DFT results

According to HISS, an O vacancy with added H near the interface of SiO2 on the polar faces of GaN (1.4 Å into the amorphous SiO2 from interface 2, the N face, (000-1), of GaN against SiO2) (remark: one site in one model; not checked against measurements) has a binding energy of H relative to a free H atom (positive if bound), charge state 0 before and after binding of 0.86 eV.

According to r2SCAN meta-GGA, a Zn atom (bonded to 4 O at 1.94 to 2.08 Å) in amorphous In-Zn-O with In:Zn = 1:5 (defect-free, quenched sample 3) (remark: such values missed their lab check; a learned potential made the glass) has an electric quadrupole interaction constant C_Q(⁶⁷Zn) of 23.3 MHz and a η_Q of 0.48.

At the r2SCAN with HSE06 band edges level, the Pt_{i} defect in InAl3As4 (P-43m) (an ordered alloy, with the pure elements as reservoirs) (remark: a lower state may be missing; not checked against measurements) shows a formation energy ΔE_f with the Fermi level at the center of the bandgap of 1.30 eV and a favoured charge state with the Fermi energy at the middle of the band gap of 0.00 e.

At the optB86b-vdW on r2SCAN geometries level, Be impurity in ScAl (Pm-3m) (rich limits set by the pure elements or spontaneous vacancies, ignoring other compounds) (remark: the same calculation in r2SCAN missed its lab check; may not be converged with the cell's size; this route is in doubt) shows an activation energy for Sc-vacancy-mediated diffusion at equilibrium under Sc-rich conditions, referenced to the most stable site of 4.34 eV and an Al-rich equilibrium activation enthalpy of diffusion via V_Sc, with its most stable site as the zero of energy of 1.55 eV.

According to r2SCAN-D4/SMD//B3LYP-D4 with 12 explicit outer waters, CH2N5⁻ binding to [Sn(CH3N5)(OH)(H2O)2]⁺ in water to give [Sn(CH2N5)(CH3N5)(OH)] with release of 2 H2O (ligand, in any protonation state: 5-aminotetrazolate) (remark: the same calculation in ωB97M-V/SMD missed its lab check; the method's mean absolute error on like measurements is 2.9 log units) has a log10 of the stability constant at 25 °C of 6.1.

According to r2SCAN meta-GGA, substitutional Ga on the As site near the interface of Al2O3 on In0.5Ga0.5As(110) (5.1 Å into the In0.5Ga0.5As from interface 1, the upper (110) face of In0.5Ga0.5As against Al2O3, at a site bonded to 2 Ga + 2 In) (remark: one site in one model; the same calculation in HSE06 missed its lab check) has a defect transition level (0/-1) above E_V of In0.5Ga0.5As of 0.10 eV.

At the r2SCAN meta-GGA level, Ga-site Ni at a full basal ⟨a⟩ screw dislocation in GaN (P6_3mc) (Burgers vector 1/3⟨11-20⟩, line along ⟨11-20⟩, core structure: shuffle set, in the middle of a six-membered ring, one defect per 12.7 Å of line) shows a d_min(Ni–X) in bulk, X = any neighboring atom, charge state 0 of 1.94 Å, a Löwdin charge of Ni in the bulk, charge state 0 of 1.37 e, a Hirshfeld magnetic moment of Ni in the bulk in charge state 0 of 1.85 Bohr magnetons and a defect-induced volume change upon relaxation in the bulk, charge 0 of -0.6 Å³.

At the r2SCAN meta-GGA level, an O atom (neighbours In at 2.09 Å (which has 6 O), In at 2.10 Å (5 O), In at 2.11 Å (6 O)) in amorphous InGaZnO_x (In/Ga/Zn molar ratio 4/1/1) (defect-free, quenched sample 5) (remark: not checked against measurements; a learned potential made the glass) shows an O 1s BE shift (initial state only) vs. mean O BE of the defect-free film of -0.35 eV.

According to r2SCAN meta-GGA, an O atom (bonded to 3 In and 1 Ga; to 2 In and 1 Ga without the defect; 3.42 Å from the defect) at an O vacancy holding one H (charge -1; as H on metal; the missing O was bonded to 3 In and 1 Ga; nearest metals In at 1.9 Å, Ga at 2.1 Å, In at 2.1 Å, In at 2.6 Å and In at 3.3 Å) in amorphous In-Ga oxide (In:Ga = 2:1) (remark: not checked against measurements; a learned potential made the glass; the structure isn't a minimum in HSE06; it may ionize in a larger cell; metals trap two of the electrons, and in HSE06 such forms are almost never as stable as charge +1; without the cell's charged background, about 0.2 eV higher per unit of positive charge; with the core hole its sign may differ) has an O 1s BE shift (initial state only) vs. mean O BE of the defect-free film of -0.25 eV and an initial-state O 1s core-level binding energy shift relative to the same atom in the defect-free structure of 0.12 eV.

According to GGA-PBEsol, the band of the antisymmetric W-C stretch of C bonded to O and three W (mixed with the symmetric W-O stretch of O bonded to C and two W; the higher in wavenumber of 2 such; one mode per cell) at the reacting site after the step Mo(CO)6 → Mo(CO)5* + CO* on W(110) with no preadsorbed species (1.1 nm² cell) (remark: such values missed their lab check in r2SCAN+rVV10; the product may have lower forms) has a harm. freq. of 415 cm⁻¹.

At the GGA-PBEsol level, the band of the antisymmetric C-H stretch of CH3 bonded to O (2 modes per cell) at the reacting site after the step O-H* + Hf(MeCp)2Me(OMe) → O-Hf(MeCp)Me(OMe)* + MeCpH on alpha-cristobalite SiO2 (101) surface carrying 4.9 × 10¹⁴ single silanols/cm² (1.6 nm² cell) (remark: not checked against measurements; the product may have lower forms) shows an IR intensity per cell with the field normal to the surface of 34 km/mol.

At the transition-state theory on RPBE with r2SCAN+rVV10's prefactor level, an isolated Ti adatom on strained Cu(110) (in-plane ε_xx = ε_yy = −3%) (remark: not checked against measurements; the adatom is metastable, as it's lower once it enters or rearranges the surface; the prefactor is assumed, and may be tenfold off) shows an exchange frequency per pathway with a surface atom at 25 °C of 9.5e+10 s⁻¹.